DFT results

| Compound | Space group | System | Method | Frequency at which the normalised accumulated lattice thermal conductivity for 100 nm crystallites reaches 50% [cm^-1] | Frequency at which the normalised accumulated lattice thermal conductivity for 100 nm crystallites reaches 90% [cm^-1] |
|---|---|---|---|---|---|
| Li2CdSiO4 | Pnma | at 300 K | r2SCAN meta-GGA | 73 | 222 |
| La2S4Zn | #62 | T/K = 600 | r2SCAN+rVV10 | 37 | 118 |
| InMoO4 | #15 | T/K = 600 | r2SCAN+U | 88 | 444 |
| Ga3LaO7Sr | #35 | T/K = 300 | r2SCAN meta-GGA | 65 | 355 |